First-principles data

Crystal; Case; Method; Remark; Result
clean Si(001)-2x1; "reaction SiH2Cl2(g) → SiHCl2* + H* (dissociative adsorption; SiHCl2 goes to the As atom and H to the Si atom) at the two atoms of one dimer (bare Si and bare As), 2.36 nm² cell"; transition-state theory on HSE06-D3(BJ)//r²SCAN+rVV10; "r2SCAN+rVV10 missed its lab check on barriers; its electronic state is in doubt"; "log10 of the surface reaction rate constant in s⁻¹, starting from the adsorbed state, at 800 °C 8.0; log10 of the surface reaction rate constant in s⁻¹, starting from the adsorbed state, at 1000 °C 8.5"
m-HfO₂(1̄11), clean surface; ligand transfer O* + BF3 → O-BF2* + F*, which hands F to a top Hf atom (originally bonded to 6 O), 1.31 nm² cell; transition-state theory on rev-vdW-DF2//r²SCAN+rVV10; "not checked against measurements; a higher saddle may lie on the way; the saddle covers only a later part of the step"; "log10 of the surface reaction rate constant in s⁻¹ at 150 °C, from the adsorbed state 8.8; log10 of the surface reaction rate constant in s⁻¹ at 250 °C, from the adsorbed state 9.7; log10 of the surface reaction rate constant in s⁻¹ at 350 °C, from the adsorbed state 10.3"
H-passivated Si(001)-(2×1) with rebonded SB step edges; reaction H* + H* → H2(g) (recombinative desorption) at the two atoms of the upper terrace's last dimer (Ge-H and Ge-H), 4.73 nm² cell; transition-state theory on r²SCAN+rVV10; this method missed its lab check on barriers; "log₁₀ of the first-order rate constant for barrier crossing at 400 °C, in s⁻¹ -1.2; log₁₀ of the first-order rate constant for barrier crossing at 600 °C, in s⁻¹ 2.2; log₁₀ of the first-order rate constant for barrier crossing at 800 °C, in s⁻¹ 4.4; log₁₀ of the first-order rate constant for barrier crossing at 1000 °C, in s⁻¹ 5.9"
H-covered Si(110) surface, apart from the reacting sites; reaction Si2H6(g) → SiH3* + SiH3* (dissociative adsorption) at two bonded surface atoms (bare Si and bare Si), 1.25 nm² cell; transition-state theory on rev-vdW-DF2//r²SCAN+rVV10; r2SCAN+rVV10 missed its lab check on barriers; "log10 of the surface reaction rate constant in s⁻¹, starting from the adsorbed state, at 800 °C 10.6; log10 of the surface reaction rate constant in s⁻¹, starting from the adsorbed state, at 1000 °C 10.9"
amorphous SiO2 with 4.1 OH per nm²; "reaction O-SiH2(NEt2)* → O-SiH3* + EtN=CHMe (β-hydride elimination; following O-H* + SiH2(NEt2)2 → O-SiH2(NEt2)* + HNEt2; the grafted Si is bonded to one O of the surface), 1.45 nm² cell"; transition-state theory on ωB97M-V//r²SCAN+rVV10; "not checked against measurements; one patch of a glass that a learned potential made"; "log₁₀ of the first-order rate constant for barrier crossing at 100 °C, in s⁻¹ -25.3; log₁₀ of the first-order rate constant for barrier crossing at 200 °C, in s⁻¹ -17.2; log₁₀ of the first-order rate constant for barrier crossing at 300 °C, in s⁻¹ -12.0; log₁₀ of the first-order rate constant for barrier crossing at 400 °C, in s⁻¹ -8.3"
hydroxylated TiO₂ (anatase) (001), 4.7 terminal OH/nm^2; "reaction (O)2TiCl2* + H2O → (O)2TiCl(OH)* + HCl (co-reactant's ligand exchange; following O-H* + TiCl4 → O-TiCl3* + HCl and then O-H* + O-TiCl3* → (O)2TiCl2* + HCl; the grafted Ti is bonded to two O of the surface), 1.28 nm² cell"; transition-state theory on rev-vdW-DF2//r²SCAN+rVV10; "r2SCAN+rVV10 missed its lab check on barriers; the products lie above the transition state"; "log10 of the surface reaction rate constant in s⁻¹, starting from the adsorbed state, at 300 °C 8.6; log10 of the surface reaction rate constant in s⁻¹, starting from the adsorbed state, at 400 °C 9.2"
clean (110) surface of W; reaction W(CO)6 → W(CO)5* + CO* (dissociative adsorption), 1.13 nm² cell; transition-state theory on RPBE//r²SCAN+rVV10; "r2SCAN+rVV10 missed its lab check on barriers; a barrierless path may exist; a higher saddle may lie on the way; a lower path may exist; the saddle covers only a later part of the step"; "log k (base 10, s⁻¹) relative to the beginning of the reaction pathway, T = 100 °C 9.3; log k (base 10, s⁻¹) relative to the beginning of the reaction pathway, T = 200 °C 10.1; log k (base 10, s⁻¹) relative to the beginning of the reaction pathway, T = 300 °C 10.5; log k (base 10, s⁻¹) relative to the beginning of the reaction pathway, T = 400 °C 10.9"
clean (110) surface of Mo; "reaction F* + BF2* → BF3 (ligand's removal by a reducing agent's fragment; following BF3 → BF2* + F*; the grafted B is bonded to two Mo of the surface), 1.12 nm² cell"; transition-state theory on r²SCAN+rVV10; "not checked against measurements; the products lie above the transition state"; "log₁₀ of the first-order rate constant for barrier crossing at 100 °C, in s⁻¹ 7.3; log₁₀ of the first-order rate constant for barrier crossing at 200 °C, in s⁻¹ 8.3; log₁₀ of the first-order rate constant for barrier crossing at 300 °C, in s⁻¹ 9.0; log₁₀ of the first-order rate constant for barrier crossing at 400 °C, in s⁻¹ 9.4"
H-passivated Ge(001)-(2×1) with −3.0% biaxial in-plane strain; "reaction H* + H* → H2(g) (recombinative desorption; both atoms leave one Ge atom) with both atoms from the first of two neighbouring top atoms that aren't dimerised (GeH-H and GeH-H), 2.41 nm² cell"; transition-state theory on ωB97M-V//r²SCAN+rVV10 with a CCSD(T) cluster correction; r2SCAN+rVV10 missed its lab check on barriers; "log₁₀ of the first-order rate constant for barrier crossing at 300 °C, in s⁻¹ -1.7; log₁₀ of the first-order rate constant for barrier crossing at 400 °C, in s⁻¹ 0.6; log₁₀ of the first-order rate constant for barrier crossing at 500 °C, in s⁻¹ 2.3"
clean Si₀.₅Ge₀.₅(001)-(2×1), coherently strained to the Si lattice constant (−2.0%); reaction Al (adatom) + Si (top layer) → Al (top layer) + Si (adatom) (an adatom's exchange into the top layer), 2.36 nm² cell; transition-state theory on rev-vdW-DF2//r²SCAN+rVV10; "not checked against measurements; one random arrangement of the alloy"; "log₁₀ of the first-order rate constant for barrier crossing at 400 °C, in s⁻¹ 5.1; log₁₀ of the first-order rate constant for barrier crossing at 600 °C, in s⁻¹ 7.0; log₁₀ of the first-order rate constant for barrier crossing at 800 °C, in s⁻¹ 8.1; log₁₀ of the first-order rate constant for barrier crossing at 1000 °C, in s⁻¹ 8.9"
otherwise clean Ge(001)-2×1, with one C atom as the first atom's partner in its dimer; reaction Cl* + H* → HCl(g) (recombinative desorption) at neighbouring atoms of two dimers in one row (Ge-Cl and Ge-H), 2.56 nm² cell; transition-state theory on rev-vdW-DF2//r²SCAN+rVV10; "r2SCAN+rVV10 missed its lab check on barriers; its electronic state is in doubt"; "log₁₀ of the first-order rate constant for barrier crossing at 300 °C, in s⁻¹ 1.5; log₁₀ of the first-order rate constant for barrier crossing at 400 °C, in s⁻¹ 3.2; log₁₀ of the first-order rate constant for barrier crossing at 500 °C, in s⁻¹ 4.5"
(0001) surface of β-Si₃N₄ covered by 6.0 NH₂ and 6.0 NH per nm²; "reaction N-Ta(NtBu)(NEt2)2* + NH3 → N-Ta(NtBu)(NH2)(NEt2)* + HNEt2 (co-reactant's ligand exchange; following N-H* + Ta(NtBu)(NEt2)3 → N-Ta(NtBu)(NEt2)2* + HNEt2; the grafted Ta is bonded to one NH of the surface), 1.50 nm² cell"; transition-state theory on r²SCAN+rVV10; this method missed its lab check on barriers; "log10 of the surface reaction rate constant in s⁻¹, starting from the adsorbed state, at 300 °C 5.4; log10 of the surface reaction rate constant in s⁻¹, starting from the adsorbed state, at 400 °C 6.5"
ScF3(100) at its fivefold site; ligand transfer F* + Hacac → acac* + HF, which hands acac to a top Sc atom (originally bonded to 5 F), 1.62 nm² cell; transition-state theory on HSE06-D3(BJ)//r²SCAN+rVV10; "r2SCAN+rVV10 missed its lab check on barriers; a higher saddle may lie on the way; a lower path may exist; the products lie above the transition state"; "log10 of the surface reaction rate constant in s⁻¹ at 150 °C, from the adsorbed state 0.6; log10 of the surface reaction rate constant in s⁻¹ at 250 °C, from the adsorbed state 2.8; log10 of the surface reaction rate constant in s⁻¹ at 350 °C, from the adsorbed state 4.3"
hydroxylated α-Al2O3(0001), with 15.3 bridging OH per nm²; reaction O-H* + AlMe2Cl → O-AlMeCl* + CH4 (first ligand exchange), 1.37 nm² cell; transition-state theory on ωB97M-V//r²SCAN+rVV10; r2SCAN+rVV10 missed its lab check on barriers; "log10 of the surface reaction rate constant in s⁻¹, starting from the adsorbed state, at 100 °C 3.5; log10 of the surface reaction rate constant in s⁻¹, starting from the adsorbed state, at 200 °C 5.4; log10 of the surface reaction rate constant in s⁻¹, starting from the adsorbed state, at 300 °C 6.7; log10 of the surface reaction rate constant in s⁻¹, starting from the adsorbed state, at 400 °C 7.5"
clean AlAs(110); reaction N (adatom) + As (top layer) → N (top layer) + As (adatom) (an adatom's exchange into the top layer), 1.36 nm² cell; transition-state theory on rev-vdW-DF2//r²SCAN+rVV10; "not checked against measurements; a lower path may exist"; "log₁₀ of the first-order rate constant for barrier crossing at 400 °C, in s⁻¹ 11.0; log₁₀ of the first-order rate constant for barrier crossing at 550 °C, in s⁻¹ 11.3; log₁₀ of the first-order rate constant for barrier crossing at 700 °C, in s⁻¹ 11.5"
GaN(101̄0) clean surface; "reaction B(C2H5)3(g) → B(C2H5)2* + C2H5* (dissociative adsorption; B(C2H5)2 goes to the N atom and C2H5 to the Ga atom) at two top atoms that surface each other across a trough (bare Ga and bare N), 1.32 nm² cell"; transition-state theory on ωB97M-V//r²SCAN+rVV10; r2SCAN+rVV10 missed its lab check on barriers; "log10 of the surface reaction rate constant in s⁻¹, starting from the adsorbed state, at 700 °C 10.6; log10 of the surface reaction rate constant in s⁻¹, starting from the adsorbed state, at 900 °C 11.1; log10 of the surface reaction rate constant in s⁻¹, starting from the adsorbed state, at 1100 °C 11.4"
hydroxylated monoclinic ZrO2(-111), with 2.3 terminal OH, 2.3 bridging OH and 2.3 H2O per nm²; reaction O-H* + GaMe3 → O-GaMe2* + CH4 (first ligand exchange), 1.33 nm² cell; transition-state theory on rev-vdW-DF2//r²SCAN+rVV10; "r2SCAN+rVV10 missed its lab check on barriers; other bonds change too"; "log10 of the surface reaction rate constant in s⁻¹, starting from the adsorbed state, at 100 °C 5.3; log10 of the surface reaction rate constant in s⁻¹, starting from the adsorbed state, at 200 °C 6.9; log10 of the surface reaction rate constant in s⁻¹, starting from the adsorbed state, at 300 °C 8.0; log10 of the surface reaction rate constant in s⁻¹, starting from the adsorbed state, at 400 °C 8.7"
clean Si(001)-(2×1) under +1.5% biaxial strain; reaction Ga (adatom) + Si (top layer) → Ga (top layer) + Si (adatom) (an adatom's exchange into the top layer), 2.44 nm² cell; transition-state theory on rev-vdW-DF2//r²SCAN+rVV10; "not checked against measurements; a bare dimer is flat rather than buckled in some state; its electronic state is in doubt; on this stretched face a flat dimer may be lower"; "log₁₀ of the first-order rate constant for barrier crossing at 400 °C, in s⁻¹ 3.0; log₁₀ of the first-order rate constant for barrier crossing at 600 °C, in s⁻¹ 5.3; log₁₀ of the first-order rate constant for barrier crossing at 800 °C, in s⁻¹ 6.7; log₁₀ of the first-order rate constant for barrier crossing at 1000 °C, in s⁻¹ 7.6"
AlN(0001) with a mixed 3:1 OH:H₂O termination covering all outermost Al atoms; etch step *Al + *OH + HF(g) + NH3(g) → *Al-F + H2O(g) + NH3(g) (HF turning OH into H2O, with NH3 as the proton's relay), 1.00 nm² cell; transition-state theory on r²SCAN+rVV10; "not checked against measurements; a barrierless path may exist; a higher saddle may lie on the way; other bonds change too; the polar slab has an unscreened field; the products lie above the transition state; the saddle covers only a later part of the step; the surface is metastable, as it has a lower form"; "decadic logarithm of the rate coefficient in s⁻¹ for passage over the barrier from the path's initial configuration at 25 °C 1.3; decadic logarithm of the rate coefficient in s⁻¹ for passage over the barrier from the path's initial configuration at 250 °C 6.5; decadic logarithm of the rate coefficient in s⁻¹ for passage over the barrier from the path's initial configuration at 600 °C 9.2"
amorphous InGaZnO4 with 6.9 OH per nm²; "reaction O-W(NtBu)2(NMe2)* + H2O → O-W(NtBu)2(OH)* + HNMe2 (co-reactant's ligand exchange; following O-H* + W(NtBu)2(NMe2)2 → O-W(NtBu)2(NMe2)* + HNMe2; the grafted W is bonded to one O and one OH of the surface), 1.16 nm² cell"; transition-state theory on RPBE//r²SCAN+rVV10; "r2SCAN+rVV10 missed its lab check on barriers; a higher saddle may lie on the way; one patch of a glass that a learned potential made"; log10 of the surface reaction rate constant in s⁻¹, starting from the adsorbed state, at 400 °C 2.6
hydroxylated β-Ga2O3(010), with 5.8 terminal OH and 5.8 bridging OH per nm²; "reaction O-ZnEt* + H2O → O-Zn(OH)* + C2H6 (co-reactant's ligand exchange; following O-H* + ZnEt2 → O-ZnEt* + C2H6; the grafted Zn is bonded to one O and two OH of the surface), 1.37 nm² cell"; transition-state theory on rev-vdW-DF2//r²SCAN+rVV10; "r2SCAN+rVV10 missed its lab check on barriers; the barrier may be largely the molecule's release from another site"; "log10 of the surface reaction rate constant in s⁻¹, starting from the adsorbed state, at 300 °C 8.0; log10 of the surface reaction rate constant in s⁻¹, starting from the adsorbed state, at 400 °C 8.7"
clean (111)A surface of InP with 2×2 reconstruction; "reaction Zn(C2H5)2(g) → ZnC2H5* + C2H5* (dissociative adsorption; ZnC2H5 goes to the P atom and C2H5 to the In atom) at two bonded surface atoms (bare In and bare P), 1.80 nm² cell"; transition-state theory on ωB97M-V//r²SCAN+rVV10; r2SCAN+rVV10 missed its lab check on barriers; "log10 of the surface reaction rate constant in s⁻¹, starting from the adsorbed state, at 400 °C 11.0; log10 of the surface reaction rate constant in s⁻¹, starting from the adsorbed state, at 550 °C 11.2; log10 of the surface reaction rate constant in s⁻¹, starting from the adsorbed state, at 700 °C 11.3"
clean Si(001)-(2×1) with a top layer of As; reaction P (adatom) + As (top layer) → P (top layer) + As (adatom) (an adatom's exchange into the top layer), 2.36 nm² cell; transition-state theory on RPBE//r²SCAN+rVV10; not checked against measurements; "log₁₀ of the first-order rate constant for barrier crossing at 400 °C, in s⁻¹ 7.1; log₁₀ of the first-order rate constant for barrier crossing at 600 °C, in s⁻¹ 8.4; log₁₀ of the first-order rate constant for barrier crossing at 800 °C, in s⁻¹ 9.2; log₁₀ of the first-order rate constant for barrier crossing at 1000 °C, in s⁻¹ 9.7"
α-AlF3(01-12) with one added AlF3 unit; ligand transfer F* + Si(CH3)4 → CH3* + SiF(CH3)3, which hands CH3 to the added Al atom (originally bonded to 5 F), 1.92 nm² cell; transition-state theory on rev-vdW-DF2//r²SCAN+rVV10; "r2SCAN+rVV10 missed its lab check on barriers; a higher saddle may lie on the way; the barrier may be largely the molecule's release from another site"; "log10 of the surface reaction rate constant in s⁻¹ at 150 °C, from the adsorbed state -2.0; log10 of the surface reaction rate constant in s⁻¹ at 250 °C, from the adsorbed state 1.0; log10 of the surface reaction rate constant in s⁻¹ at 350 °C, from the adsorbed state 3.0"